Calculated properties

- gaseous TaHF2, name: difluorohydridotantalum: binary-encounter-Bethe (BEB) theory on G0W0 levels//ωB97X-D3(BJ) (remark: not checked against measurements; a ground state's spin is unsure) total electron-impact ionization cross section at the peak 7.80 Å², electron impact energy at maximum σ_ion 85 eV
- gaseous SO2Br2, name: dibromodioxosulfur: binary-encounter-Bethe (BEB) theory on G0W0 levels//ωB97X-D3(BJ) (remark: this method missed its lab check) total electron-impact ionization cross section at the peak 13.2 Å²
- gaseous SiH(OEt), name: ethoxohydridosilicon: binary-encounter-Bethe (BEB) theory on G0W0 levels//ωB97X-D3(BJ) (remark: this method missed its lab check) total electron-impact ionization cross section at the peak 11.4 Å²
- gaseous Si(allyl)(OMe)3, name: (allyl)trimethoxysilane: binary-encounter-Bethe (BEB) theory on G0W0 levels//ωB97X-D3(BJ) (remark: this method missed its lab check) total electron-impact ionization cross section at the peak 25.1 Å²
- gaseous Si(OH)4, name: tetrahydroxysilane: binary-encounter-Bethe (BEB) theory on Hartree-Fock orbitals with an ωB97M-V threshold (remark: this method missed its lab check; its ionization threshold is unsure) total electron-impact ionization cross section at the peak 9.26 Å²
- gaseous TaFCl, name: chlorofluorotantalum: binary-encounter-Bethe (BEB) theory on G0W0 levels//ωB97X-D3(BJ) (remark: not checked against measurements; a ground state's spin is unsure) total electron-impact ionization cross section at the peak 9.98 Å², electron impact energy at maximum σ_ion 72 eV
- gaseous CH2ClI, name: chloroiodomethane: binary-encounter-Bethe (BEB) theory on G0W0 levels//ωB97X-D3(BJ) (remark: this method missed its lab check) total electron-impact ionization cross section at the peak 11.6 Å²
- gaseous ZrFCl2, name: dichlorofluorozirconium: binary-encounter-Bethe (BEB) theory on G0W0 levels//ωB97X-D3(BJ) (remark: not checked against measurements) total electron-impact ionization cross section at the peak 12.3 Å², electron impact energy at maximum σ_ion 74 eV
- gaseous As(SH)3, name: tris(sulfanyl)arsine: binary-encounter-Bethe (BEB) theory on Hartree-Fock orbitals with an ωB97M-V threshold (remark: this method missed its lab check) total electron-impact ionization cross section at the peak 15.6 Å²
- gaseous GeMe(CF3), name: methyl(trifluoromethyl)germanium: binary-encounter-Bethe (BEB) theory on Hartree-Fock orbitals with an ωB97M-V threshold (remark: this method missed its lab check) total electron-impact ionization cross section at the peak 10.1 Å²
- gaseous GeO(OH), name: hydroxooxogermanium: binary-encounter-Bethe (BEB) theory on G0W0 levels//ωB97X-D3(BJ) (remark: this method missed its lab check) total electron-impact ionization cross section at the peak 6.80 Å²
- gaseous Ti(CF3)(OMe)3, name: trimethoxo(trifluoromethyl)titanium: binary-encounter-Bethe (BEB) theory on G0W0 levels//ωB97X-D3(BJ) (remark: not checked against measurements) total electron-impact ionization cross section at the peak 23.1 Å², electron impact energy at maximum σ_ion 92 eV